First-principles data

compound & system & functional & remark & result \\
\hline
an extra Ga atom in amorphous Ta50Si20N30 & relaxed from the largest voids, mean over sites & DFT-r2SCAN & this method missed its lab check; a learned potential made the glass; single hops understate the barrier to diffusion & lowest single-hop migration barrier 1.27 eV; dissolution energy at the saddle point of the lowest-barrier hop, relative to bulk Ga 2.13 eV \\
an extra Be atom in amorphous W50Si20N30 & relaxed from the largest voids, mean over sites & PBEsol on r²SCAN geometries & the same calculation in r2SCAN missed its lab check; a learned potential made the glass; single hops understate the barrier to diffusion & lowest single-hop migration barrier 0.98 eV; dissolution energy at the saddle point of the lowest-barrier hop, relative to bulk Be 0.49 eV \\